Formula & Space group & Case & Theory & Remark & Smallest-magnitude principal value of the ¹⁷O hyperfine tensor [MHz] & Intermediate-magnitude principal value of the ¹⁷O hyperfine tensor [MHz] & ¹⁷O A-tensor eigenvalue of largest magnitude [MHz] & Core-polarisation term of the isotropic ¹⁷O HFCC [MHz] \\
\hline
o-HfO$_2$ & Pca2$_1$, No. 29 & Ti$_{\mathrm{Hf}}$-O$_{\mathrm{i}}$, charge +1, spin 1/2, about C1 symmetry, nucleus: O with 1 O at 1.31 Å, 1 Ti at 2.05 Å and 1 Hf at 2.25 Å, part of the defect, 1.31 Å from the atom with the most spin & HSE06 & this charge is never the stable one; the electron may be partly the host's own & 31.7 & 37.4 & -174 & 57.4 \\